GaN (P63mc) with Zn on 6.25% of the Ga sites (2.7×10²¹ cm⁻³), periodic array of neutral dopants, at the undoped r2SCAN lattice, no spin-orbit coupling by LAK on r2SCAN geometries (remark: not checked against measurements) => share of the conduction band edge on Zn 1.4 %, spin splitting of the conduction band edge (minority minus majority) 0.019 eV
CuAl2 (space group I4/mcm), Ga on Al's site, rich limits set by the pure elements or spontaneous vacancies, ignoring other compounds by optB86b-vdW on r2SCAN geometries (remark: not checked against measurements) => solution energy (Cu-rich, Ga from bulk Ga) -0.07 eV, solution energy (Al-rich, Ga from bulk Ga) 0.17 eV
gas-phase dissociative ionization e⁻ + ZrCpBr → ZrBr⁺ + Cp + 2 e⁻ by ωB97M-V//ωB97X-D3(BJ) (remark: not checked against measurements) => thermochemical threshold energy at 0 K 11.50 eV
dissociative electron attachment to gas-phase ZnCl₂(PH₃) producing ZnCl₂⁻ and PH₃ by CCSD(T)//ωB97X-D3(BJ) (remark: not checked against measurements) => thermochemical threshold energy at 0 K -0.63 eV
GeH4 adsorbed on bare anatase TiO2(101), coverage 0.86 per nm², intact by r2SCAN+rVV10 => deformation energy of the surface 0.02 eV, deformation energy of the adsorbate 0.01 eV, interaction energy of the deformed adsorbate and surface -0.37 eV, nonlocal dispersion term of the adsorption energy -0.16 eV, zero-point energy change on adsorption 0.03 eV, highest harmonic wavenumber of the adsorbate 2204 cm-1
α-quartz SiO2 (space group P3221), Al on Si's site next to Al on Si's site, charge -1, spin 1/2, about C1 symmetry, nucleus: Si with 4 O at 1.58 to 1.63 Å, 3.59 Å from the atom with the most spin by PBEsol on HSE06 geometries => net spin on the atom (in its Voronoi cell) 0.001 electrons
F-adsorbed Ge(100) (θ = 7.8 F/nm², clean starting surface: p(2×2), buckled dimers), reaction F(g) → F(surface), A = 1.28 nm² per surface cell by rev-vdW-DF2//r2SCAN+rVV10 (remark: r2SCAN+rVV10 missed its lab check on metals; a rebuilt layer, which a real surface needn't reach) => mean reaction energy (from zero up to this coverage) -4.60 eV
monoclinic ZrO2 (space group P21/c), Te on O's site, on the O site with 3 Zr neighbours at a mean 2.09 Å, net spin 0 μB at charge +8 and 1 μB at charge +7 by HSE06 (remark: it has rearranged away from the named sites; one charge is never the lowest (negative U); an unsure charge correction; the host also self-traps holes; such energies were too low in their lab check) => vertical photoionization energy (hole release from charge +8) 3.97 eV
amorphous Si₃N₄ with 4.3 F and 4.3 NH per nm², with adsorbed SiCl₄, molecularly adsorbed at 0.86 per nm² by r2SCAN+rVV10 (remark: not checked against measurements; one small patch, and a learned potential made the glass; the surface is metastable, as it has a lower form) => adsorption energy (negative if bound) -0.47 eV
[Au(NH₃)(H₂O)₃]³⁺ dissolved in water, S = 0 state in square-planar geometry by B3LYP-D4/C-PCM with no outer waters => highest harmonic wavenumber 3702 cm-1
one Re atom on free-standing monolayer h-BN with a six-atom hole (one ring) whose 6 rim atoms each carry one H by rev-vdW-DF2 on r2SCAN+rVV10 geometries (remark: not checked against measurements; the path didn't fully converge; a trap on the path costs more to leave; this method shows no barrier at that structure) => barrier to pass through the sheet from where it lands -0.06 eV
reaction Ir(MeCp)(cod)* → Ir(MeCp)* + cod* on Ir(111), cod: 1,5-cyclooctadiene by harmonic transition-state theory on RPBE//rev-vdW-DF2 (remark: DFT didn't follow the whole path) => log10 of the backward rate constant in s⁻¹ (300 °C, per site at unit coverages) -15.9, log10 of the reaction probability per collision from the gas (300 °C) -26.8